DFT results

Bi₂MoTi₄ (I4/mcm, tetragonal) was studied in DFT (r2SCAN), where its absolute value of the nuclear quadrupole coupling constant of molybdenum equals 4.06 MHz, its highest-frequency Mo NQR line equals 1.22 MHz, its EFG Vzz (Bi) equals -16.6 ×10²¹ V/m², its EFG asymmetry (Bi) equals 0.85, its absolute value of the nuclear quadrupole coupling constant of bismuth equals 169 MHz and its highest-frequency Bi NQR line equals 26.5 MHz. Within DFT (r2SCAN), NbBa₂OS₃ (Immm, orthorhombic) is found to have an absolute value of the nuclear quadrupole coupling constant of niobium of 55.7 MHz, a highest-frequency Nb NQR line of 9.24 MHz, an EFG Vzz (O) of -0.51 ×10²¹ V/m², an EFG asymmetry (O) of 0.85, an absolute value of the nuclear quadrupole coupling constant of oxygen of 0.319 MHz and a highest-frequency O NQR line of 0.086 MHz. Within DFT (r2SCAN), ZnCoTi (Cmcm, orthorhombic) is found to have an absolute value of the nuclear quadrupole coupling constant of cobalt of 6.42 MHz, a highest-frequency Co NQR line of 1.38 MHz, an EFG Vzz (Zn) of 7.59 ×10²¹ V/m², an EFG asymmetry (Zn) of 0.31, an absolute value of the nuclear quadrupole coupling constant of zinc of 22.4 MHz and a highest-frequency Zn NQR line of 6.59 MHz. Within r2SCAN+U, TiLaF₆ (Immm, orthorhombic) is found to have an absolute value of the nuclear quadrupole coupling constant of titanium of 54.8 MHz and a highest-frequency Ti NQR line of 11.7 MHz.